Within HSE06, a carbon–lanthanum defect pair (C_O–La_Hf) in baddeleyite-type HfO₂ (charge +2, spin 1/2, on the O site with 3 Hf at a mean 2.08 Å, about C1 symmetry, nucleus: Hf with 7 O at 2.04 to 2.26 Å and 1 C at 2.47 Å, 2.47 Å from the atom with the most spin) is found to have a Voronoi atomic spin population ρ of 0.033 electrons and an integrated d spin density inside the atomic PAW sphere of 0.027 electrons.
Within HSE06, Au on Si's site next to Ge on Si's site in diamond cubic Si (Fd-3m) (charge 0, spin 3/2, about C3v symmetry, nucleus: Ge with 3 Si at 2.38 Å and 1 Au at 2.52 Å, part of the defect, 2.52 Å from the atom with the most spin) (remark: the ground state is unsure) is found to have a Voronoi atomic spin population ρ of 0.303 electrons, a s contribution to the site's PAW-sphere spin magnetisation of 0.016 electrons, a p-orbital spin population in the atom's PAW sphere of 0.153 electrons and an integrated d spin density inside the atomic PAW sphere of 0.006 electrons.
Ga on As's site next to O on As's site in zinc-blende GaAs (F-43m) (charge 0, spin 1/2, about C1 symmetry, nucleus: Ga with 1 Ga at 2.37 Å and 3 As at 2.46 to 2.48 Å, 2.37 Å from the atom with the most spin) was studied in DD-PBE0 on HSE06 geometries, where its Voronoi atomic spin population ρ equals 0.003 electrons.
Nb on Si's site in 4H-SiC (P63mc) (4H polytype, charge -1, spin 1, on the quasi-cubic site of Si, about C3v symmetry, nucleus: Si with 4 C at 1.84 to 1.92 Å, 2.9 Å from the atom with the most spin, mean of 3 alike) was studied in r²SCAN on HSE06 geometries, where its Voronoi atomic spin population ρ equals 0.037 electrons.
A nitrogen–vacancy defect pair (N_O–v_O) in ZrHfO₄ (Pc) (polar orthorhombic phase, Hf and Zr in alternate (001) planes, charge 0, spin 1/2, on the O site with 1 Hf and 2 Zr at a mean 2.11 Å and the O site with 2 Hf and 2 Zr at a mean 2.19 Å, about C1 symmetry, nucleus: Hf with 6 O at 2.06 to 2.27 Å and 1 N at 2.15 Å, 6.39 Å from the atom with the most spin) was studied in HSE06, where its Voronoi atomic spin population ρ equals 0.009 electrons, its s contribution to the site's PAW-sphere spin magnetisation equals 0.001 electrons, its p-orbital spin population in the atom's PAW sphere equals 0.001 electrons and its integrated d spin density inside the atomic PAW sphere equals 0.008 electrons.
Within PBEsol on HSE06 geometries, a hafnium–vacancy defect pair (Hf_Al–v_Al) in sapphire (Al₂O₃) (charge -3, spin 1/2, about C1 symmetry, nucleus: Al with 6 O at 1.86 to 1.95 Å, part of the defect, 3.58 Å from the atom with the most spin) is found to have a Voronoi atomic spin population ρ of 0.001 electrons.
A gallium–hafnium defect pair (Ga_Zr–Hf_Zr) in baddeleyite (ZrO₂) (charge 0, spin 1/2, about C1 symmetry, nucleus: Zr with 7 O at 2.03 to 2.28 Å, 2.28 Å from the atom with the most spin) was studied in DD-PBE0 on HSE06 geometries (remark: a lower, rearranged state exists), where its Voronoi atomic spin population ρ equals -0.011 electrons.
A titanium–vacancy defect pair (Ti_Hf–v_Si) in HfSiO₄ (I4₁/amd) (charge -3, spin 1/2, about Cs symmetry, nucleus: Ti with 6 O at 1.75 to 2.39 Å, part of the defect, 3.73 Å from the atom with the most spin) was studied in DD-PBE0 on HSE06 geometries, where its Voronoi atomic spin population ρ equals 0.001 electrons.
A silicon–titanium defect pair (Si_Al–Ti_Al) in AlN (charge -1, spin 3/2, about C1 symmetry, nucleus: Ti with 4 N at 2.07 to 2.24 Å, part of the defect and with the most spin) was studied in PBEsol on HSE06 geometries, where its Voronoi atomic spin population ρ equals 1.687 electrons.
An oxygen divacancy (v_O–v_O) in zircon (ZrSiO₄) (charge -3, spin 1/2, about C1 symmetry, nucleus: O with 1 Si at 1.61 Å and 2 Zr at 2.18 to 2.42 Å, 3.73 Å from the atom with the most spin) was studied in r²SCAN on HSE06 geometries, where its Voronoi atomic spin population ρ equals 0.019 electrons.